DFT results

Crystal	Symmetry	Case	Functional	Remark	Result
orthorhombic Bi₂PbAu₂	#63	on the lattice of Au2PbSb2	DFT-PBE	-	electronic density of states near the Fermi level (within about 0.2 eV) 0.530 states/eV per atom
rhombohedral GaAuSeTe	#160	+1% biaxial strain in the (0001) plane, other dimensions held	AM05	-	electronic density of states near the Fermi level (within about 0.2 eV) 0.179 states/eV per atom; Fermi velocity averaged over the Fermi surface 3.301 10⁵ m/s; strain energy 2.356 meV atom⁻¹; average of the two in-plane principal stresses (tension taken as positive) 1.305 GPa
rhombohedral Sb	R-3m	+1% biaxial strain in the (0001) plane	DFT-PBE	doubtful	electronic density of states near the Fermi level (within about 0.2 eV) 0.054 states/eV per atom
hexagonal close-packed silver	-	-1.5% biaxial strain in the (0001) plane	DFT-PBEsol	-	electronic density of states near the Fermi level (within about 0.2 eV) 0.289 states/eV per atom; Fermi velocity averaged over the Fermi surface 13.06 10⁵ m/s; average of the two in-plane principal stresses (tension taken as positive) -3.324 GPa